Computed values

MACE-MPA-0 (machine-learned potential) run on LuZrTi2P2 [I4mm] finished: lowest q = 0 optical phonon frequency ν_opt (minus sign if imaginary) = 117.0 cm^-1
DFT (PBEsol) run on YPtAuAg [#119] finished: cell volume per atom = 18.1 A^3/atom
HSE06 hybrid DFT run on Cu₅Mg [#155] finished: electronic density of states near the Fermi level (within about 0.2 eV) = 0.242 states/eV per atom
MACE-MPA-0 (machine-learned potential) run on MgLaNO [#26] finished: lowest q = 0 optical phonon frequency ν_opt (minus sign if imaginary) = 73.58 cm^-1
AM05 run on NiCu₄ [#87], +2.4% (001) biaxial strain finished: calculated band gap E_g = 0.00 eV; vs experiment: unstrained Cu0.8Ni0.2 (alloy): band gap 0 eV (metallic, no gap)
r2SCAN meta-GGA run on B₄PAs₂Sb [#25] finished: cell volume per atom = 14.2 A^3/atom
DFT (PBEsol) run on Ca3Te2Se [Immm] finished: v_t (polycrystal) = 2.547 km/s, Debye temperature Θ_D from the average sound velocity = 273.1 K
HSE06 hybrid DFT run on ZrNb₃C₂N₂ [#156], keeping the TaNb₃C₂N₂ lattice finished: electronic density of states near the Fermi level (within about 0.2 eV) = 0.453 states/eV per atom
AM05 run on NbIr₂Pt [#123] finished: cell volume per atom = 14.8 A^3/atom
DFT (PBEsol) run on ScZr₃C [#221], keeping the ScZr₃O lattice (remark: without LO-TO splitting) finished: maximum zone-center phonon frequency (no LO-TO splitting) = 578 cm^-1
HISS run on Sr₃CaSiGeO₈ [#5] (remark: doubtful) finished: hole effective mass (harmonic mean over directions) = 2.160 m_0
r2SCAN+rVV10 run on Hf₃VN₄ [#47] finished: electronic density of states near the Fermi level (within about 0.2 eV) = 0.235 states/eV per atom, DOS spin polarization near E_F = -14.86 %, maximum site-projected spin moment = 1.946 μB
LAK run on SrPt₂SiAl [#119], keeping the SrPt₂GaAl lattice finished: electronic density of states near the Fermi level (within about 0.2 eV) = 0.465 states/eV per atom
r2SCAN+D3(BJ) run on Hf₂SiGeO₈ [#119] finished: E_form = -3.16 eV/atom
vdW-DF-cx run on CuSc4C2S [P-6m2] (remark: doubtful: it includes the strain energy of another functional's geometry) finished: E_form = -0.92 eV/atom
DD-r2SCANH run on ZnAlBO₄ [#82], +0.8% (001) biaxial strain finished: calculated smallest direct gap = 8.231 eV
r2SCAN+rVV10 run on In₇NP₆ [#119] finished: calculated smallest direct gap = 0.591 eV
r2SCAN meta-GGA run on CrCuSe₄ [#10] finished: ρ_calc = 5.660 g/cm^3, average nearest-neighbour interatomic distance = 2.413 Å, lattice parameter along the a axis = 5.134 Å, length of lattice vector b = 3.626 Å, lattice parameter c = 6.807 Å, angle between the a and c axes of the conventional cell = 92.57 degrees
r2SCAN meta-GGA run on CdHgC₄N₄S₄ [#82] finished: ε(0) = 6.7
HSE06 hybrid DFT run on V₂TaSi₂ [#127] finished: calculated band gap E_g = 0.00 eV
r2SCAN+SOC run on RhCu₇ [#123] finished: electronic density of states near the Fermi level (within about 0.2 eV) = 0.419 states/eV per atom
r2SCAN meta-GGA run on Cd₅S₃Se₂ [#119], uniaxial strain ε = -1% along [001] finished: cell volume per atom = 26.7 A^3/atom
HISS+SOC run on InGa₃Al₂As₆ [#8] finished: cell volume per atom = 23.4 A^3/atom
DFT (PBEsol) run on Ca₃SnPb₂Se₆ [#12] finished: isotropic shear modulus μ (Hill approximation) = 29.79 GPa, Hill-averaged Young's modulus = 75.35 GPa, ω_max(Γ) of the simulation cell = 172.9 cm^-1, energy relative to the composition-weighted average of CaPbSe₂ and CaSnSe₂ in their P4/mmm forms = 0.462 meV atom⁻¹, Poisson's ratio (Hill) = 0.265, v_L (polycrystal) = 3.990 km/s